According to DFT-r2SCAN, an O atom (bonded to 3 In and 1 Ga; 3.22 Å from the defect) at interstitial H (charge -1; as H on metal; nearest metals Zn at 1.7 Å, In at 1.8 Å, Zn at 2.9 Å, Ga at 3.2 Å and In at 3.4 Å) in amorphous InGaZnO4 (cooled at 270 K/ps) (remark: not checked against measurements; a learned potential made the glass; usually not the lowest form at this charge; includes a lasting rearrangement of the glass; without the cell's charged background, about 0.2 eV higher per unit of positive charge; with the core hole its sign may differ) has an initial-state O 1s binding-energy shift (relative to its element's mean in the defect-free film) of 0.47 eV and an initial-state O 1s binding-energy shift (relative to the same atom without the defect) of -0.52 eV.
At the r2SCAN+rVV10 level, vacancy-compensated Mg-doped HfO2 (monoclinic, P21/c) with 3.12% Mg on cation sites and 1.56% vacancies on O sites (cell and ions relaxed to zero stress, single Hf31MgO63 SQS cell) (remark: not checked against measurements) shows a shortest edge of the pseudocubic cell of 5.096 Å, a middle edge of the pseudocubic cell of 5.173 Å and a longest edge of the pseudocubic cell of 5.263 Å.
According to LC-ωPBE-D3(BJ)/SMD//B3LYP-D4, the aqueous cleavage of the Si-Cl bond of Si(OSiH3)3-Cl (a cluster model of SiO2 with leftover Cl) by water (3 further explicit waters, in pure water, direct path with no adduct) (remark: this method missed its lab check) has a Gibbs energy of the reactant complex relative to the separated reactants (25 °C) of 26.2 kJ/mol, a Gibbs energy of the transition state relative to the separated reactants (Si-O forms, Si-Cl breaks and 2 H transfers, 25 °C) of 50.4 kJ/mol and a Gibbs energy of the product complex relative to the separated reactants (25 °C) of -8.9 kJ/mol.
At the PBE0-D3(BJ)//ωB97X-D3(BJ) level, the gas-phase dissociative ionization e⁻ + HfCp2 → HfCp⁺ + Cp + 2 e⁻ (remark: not checked against measurements; a ground state's spin is unsure) shows a thermochemical threshold energy at 0 K of 10.55 eV.
According to transition-state theory on HSE06-D3(BJ)//r2SCAN+rVV10, Si2H6 adsorbed on H-terminated Si(110) (one H per top-layer Si atom) (supercell area of 1.25 nm²) (remark: not checked against measurements) has a log10 of the rate constant of molecular desorption in s⁻¹ (150 °C) of 12.0, a log10 of the rate constant of molecular desorption in s⁻¹ (250 °C) of 12.5, a log10 of the rate constant of molecular desorption in s⁻¹ (350 °C) of 12.9 and a log10 of the rate constant of molecular desorption in s⁻¹ (450 °C) of 13.1.
At the DFT-r2SCAN level, S at the Mo(110)/α-quartz SiO2(0001) coincidence interface with O-terminated SiO2 (one solute per 1.19 nm² of interface, lattice-matched at 17:6 surface cells with a 4.7° twist, mismatch strain of -0.9% and -4.3% taken up by SiO2) (remark: not checked against measurements; an idealized interface, with no sites tried inside the SiO2; the partner has distorted) shows a segregation energy from a substitutional site in bulk Mo (negative if bound) (most stable site) of -2.63 eV.
According to HSE06 on r2SCAN geometries, an O atom (bonded to 1 In, 1 Ga and 1 Zn; 3.11 Å from the defect) at an O vacancy (charge +2; the missing O was bonded to 1 In, 1 Ga and 2 Zn; nearest metals Zn at 2.0 Å, Ga at 2.1 Å, In at 2.3 Å, Zn at 2.8 Å and Zn at 3.0 Å) in amorphous oxide with a metal composition of In:Ga:Zn = 5:1:6 (remark: such values missed their lab check; a learned potential made the glass) has a quadrupole coupling C_Q of ¹⁷O of 5.44 MHz.
At the DFT-r2SCAN level, a free-standing 0.84 nm thick (10-10) film of MoP in P-6m2 (6 atomic layers, unlike faces with the top one P-terminated, with 9.7 F atoms/nm² adsorbed in an ordered layer on the top face) (remark: this method missed its lab check on elements' work functions) shows a work function (mean of the top and bottom faces) of 5.03 eV.
At the transition-state theory on r2SCAN+rVV10 level, one Kr atom in amorphous organosilicate dielectric (SiCOH) averaging 0.33 methyl groups per silicon atom (simulated as Si30C10O55H30) (at the migration bottleneck of one model cell, inside a ring containing 11 Si and 11 O, centre 1.21 Å from the nearest atom of the guest-free glass, minimum guest–host distance 2.64 Å (Kr–H)) (remark: not checked against measurements; the glass is a bond-switching model; uncertain by an order of magnitude or more; a real film may be far more permeable) shows a log10 of the permeability in mol/(m s Pa) (that cell's, dilute gas, 25 °C) of -27.4, a log10 of the permeability in mol/(m s Pa) (that cell's, dilute gas, 200 °C) of -22.5 and a log10 of the permeability in mol/(m s Pa) (that cell's, dilute gas, 400 °C) of -20.0.
At the HSE06 ΔSCF level, an O atom (bonded to 2 Si at 1.61 to 1.62 Å with an angle of 120°; 2.4 Å into the amorphous SiO2 from the Si/SiO2 interface at the channel's upper face) in a stack of HfO2-on-SiO2 dielectric stack on the (110) surface of silicon (remark: atoms' shifts narrowly missed their lab check; one small model of the interface) shows a core-level O 1s binding-energy shift (relative to the mean line inside the amorphous SiO2 on the channel's upper face) of 0.11 eV.
According to DFT-PBEsol, AlN (wurtzite), Mg content 33.3% and Ta content 16.7% of cation sites (cell and ions relaxed to zero stress, single Al24Mg16Ta8N48 SQS cell) (remark: not checked against measurements) has a lattice constant a of 3.292 Å and a lattice constant c of 4.968 Å.
At the B2GP-PLYP-D3(BJ)//ωB97X-D3(BJ) level, the gas-phase dissociation [CuI]2 → CuI + CuI (remark: not checked against measurements) shows a bond dissociation energy at 0 K of 2.50 eV.
At the r2SCAN with semicore states level, a Zn atom (bonded to 4 O at 1.93 to 1.97 Å) in amorphous Ga-Zn-O with Ga:Zn = 1:5 (pristine, quenched model 2) (remark: such values missed their lab check; a learned potential made the glass) shows a quadrupole coupling C_Q of ⁶⁷Zn of -6.9 MHz.
According to PBE0-D3(BJ)//ωB97X-D3(BJ), the gas-phase dissociative ionization e⁻ + Ta(NtBu)(NEtMe) → Ta(NEtMe)⁺ (rearranged) + NtBu + 2 e⁻ (remark: not checked against measurements; a ground state's spin is unsure) has a thermochemical threshold energy at 0 K of 12.05 eV.
At the HISS level, Fe_i in zinc-blende Si0.5Ge0.5 (chemically ordered alloy, total spin moment of 3 μ_B in the +1 charge state and 2 μ_B in the 0 charge state) (remark: such values missed their lab check) shows a vertical emission energy if radiative (electron capture at charge +1) of 0.10 eV, a vertical photoionization energy (electron release from charge 0) of 0.39 eV, a vertical emission energy if radiative (hole capture at charge 0) of 0.96 eV and a vertical photoionization energy (hole release from charge +1) of 1.25 eV.
At the ωB97M-V//ωB97X-D3(BJ) level, an intermediate of the gas-phase abstraction MoO2Br2 + SiH3 → MoO2Br + SiH3Br (doublet, with both the old and the new bonds, off the path) (remark: not checked against measurements) shows an enthalpy at 298 K relative to the separated reactants of -118.4 kJ/mol.
At the rev-vdW-DF2//r2SCAN+rVV10 level, the reaction Ir* + 2 Hhfac(g) → Ir(hfac)2(g) + H2(g) at the added Ir atom (originally bonded to 3 Ir) on Ir(111) with a single adatom (cell area 1.59 nm²) (remark: not checked against measurements; its electronic state is in doubt) shows an overall reaction energy per atom removed of 0.54 eV.
According to DFT-r2SCAN, wurtzite GaN with Ca on 4.17% of the cation sites and Zr on 4.17% of the cation sites (stress-free, one quasi-random Ga44Ca2Zr2N48 cell, single domain) (remark: not checked against measurements) has an elastic constant C11 of 325 GPa, an elastic constant C12 of 132 GPa, an elastic constant C13 of 103 GPa, an elastic constant C33 of 337 GPa and an elastic constant C44 of 87 GPa.
According to rev-vdW-DF2, the band of the bend of NH bonded to two Si (the higher in wavenumber of 2 such; one mode per cell) at the reacting site before the step N-H* + Hf(NEtMe)4 → N-Hf(NEtMe)3* + HNEtMe on (0001) surface of β-Si3N4 bearing 6.0 NH2 and 6.0 NH per square nanometer (simulation cell of 1.5 nm²) (remark: such values missed their lab check in r2SCAN+rVV10) has a harmonic wavenumber of 1198 cm-1.
According to scalar-relativistic r2SCAN, the Ti + Sn system (two neutral atoms in free space) (different orbitals for different spins, lowest state found) has an expectation value of S² (0.6 Å apart) of 2.02, an expectation value of S² (0.7 Å apart) of 2.02, an expectation value of S² (0.8 Å apart) of 2.02, an expectation value of S² (0.9 Å apart) of 2.02, an expectation value of S² (1 Å apart) of 2.02 and an expectation value of S² (1.1 Å apart) of 2.12.
At the r2SCAN + T-matrix and Boltzmann transport level, Re on C's site in C in Fd-3m (charge -1, no free-carrier scattering, 1e20 defects/cm³) (remark: this method missed its lab check on dopants that give free carriers) shows a mean phonon-defect scattering rate from the force-constant change alone (4 THz) of 0.23 ns⁻¹, a mean phonon-defect scattering rate from the force-constant change alone (6 THz) of 1.2 ns⁻¹, a mean phonon-defect scattering rate from the force-constant change alone (8 THz) of 4.0 ns⁻¹, a mean phonon-defect scattering rate from the force-constant change alone (12 THz) of 34 ns⁻¹, a mean phonon-defect scattering rate from the force-constant change alone (16 THz) of 200 ns⁻¹ and a mean phonon-defect scattering rate from the force-constant change alone (24 THz) of 110 ns⁻¹.
At the harmonic transition-state theory on r2SCAN+rVV10//rev-vdW-DF2 level, the elementary step CH3CH* + * → CH3* + CH* on Si-terminated Mo5Si3(110) (remark: the same calculation in rev-vdW-DF2 missed its lab check on barriers) shows a log10 of the forward rate constant in s⁻¹ (200 °C) of -5.1, a log10 of the forward rate constant in s⁻¹ (300 °C) of -1.9, a log10 of the forward rate constant in s⁻¹ (400 °C) of 0.4 and a log10 of the backward rate constant in s⁻¹ (300 °C, per site at unit coverages) of -4.0.
At the scalar-relativistic ωB97M-V level, the Co + La system (two neutral atoms in free space) (zero of energy at infinitely separated atoms, lowest electronic state obtained) (remark: not checked against measurements) shows an interaction energy (0.3 Å apart) of 9205.8 eV, an interaction energy (0.35 Å apart) of 6170.0 eV, an interaction energy (0.4 Å apart) of 4318.6 eV, an interaction energy (0.45 Å apart) of 3040.5 eV, an interaction energy (0.5 Å apart) of 2163.2 eV and an interaction energy (0.6 Å apart) of 1173.8 eV.
At the transition-state theory on optB88-vdW//r2SCAN+rVV10 level, the reaction HfCl4 → HfCl3* + Cl* at a full inhibitor layer of trichloro(propyl)silane (bound by Si(nPr)Cl3 → SiC3H7Cl* + 2 Cl*; 1.3 per nm²) on bare ruthenium(0001) (1.57 nm² supercell, gas pressure 10 Pa) (remark: not checked against measurements; a higher saddle may lie on the way; the inhibitors move aside, over an unknown barrier; the product can fall back, so it assumes a further step that takes 1 s; with estimated vibrations) shows a log10 of the net rate per site in s⁻¹, ignoring competing reactions (150 °C) of 3.9, a log10 of the net rate per site in s⁻¹, ignoring competing reactions (250 °C) of 3.5 and a log10 of the net rate per site in s⁻¹, ignoring competing reactions (350 °C) of 3.1.